compound	system	theory	remark	result
methylated amorphous SiO2 as a model for SiOCH, with 2.8 Si–CH3 nm⁻² and 1.4 OH nm⁻²	reaction O-H* + Mo(C6H6)2 → O-Mo(C6H6)(C6H6·H)*, 1.45 nm² cell	rev-vdW-DF2//r2SCAN+rVV10	r2SCAN+rVV10 missed its lab check on barriers; a lower path may exist; one patch of a glass that a learned potential made; the slab may have a lower form	activation energy from the adsorbed state 1.45 eV
Si(001)-(2×1):H surface, apart from the reacting sites	reaction Br* + H* → HBr(g) (recombinative desorption) at the two atoms of one dimer (Si-Br and Si-H), 2.36 nm² cell	rev-vdW-DF2//r2SCAN+rVV10	r2SCAN+rVV10 missed its lab check on barriers; a lower path may exist	activation energy 2.79 eV; activation energy of the reverse reaction starting from the adsorbed products 0.24 eV; effective energy barrier including the desorption step (largest climb from any state to any later state) 2.89 eV